Simulation summary

Within LDA+U, an ultrathin sheet of tolbachite (CuCl2) (2L) is found to have a largest local spin magnetic moment μ_spin of 0.547 μB.
Within PBE, the (1 1 0) surface of orthorhombic CrVO4 [Cmcm, no. 63] (13.8 Å thick film) is found to have a largest local spin magnetic moment μ_spin of 2.652 μB.
Within r2SCAN, TiVO3 [R3c, no. 161] (remark: not the ground state) is found to have a largest local spin magnetic moment μ_spin of 2.295 μB.
Within PBE, the (0 1 0) surface of MnFe2Co [Imm2, no. 44] (4.0 Å thick film) is found to have a largest local spin magnetic moment μ_spin of 3.328 μB.
Within MS2, an ultrathin sheet of NiClI [R3m, no. 160] (layer count 1) is found to have a largest local spin magnetic moment μ_spin of 1.523 μB.
NaLiCuW2O8 [P1, no. 1] was studied in PBE, where its largest local spin magnetic moment μ_spin equals 0.602 μB.
Within PW91, Si6CN7 [P1, no. 1] (close dopant pair) is found to have a largest local spin magnetic moment μ_spin of 0.657 μB.
Within PBE, O-site N (next to 3 Mg and 1 Zn) in MgZnO2 [P3m1, no. 156] (16.7% N-doped, under +0.8% (0001) epitaxial strain) (remark: doubtful) is found to have a largest local spin magnetic moment μ_spin of 0.439 μB.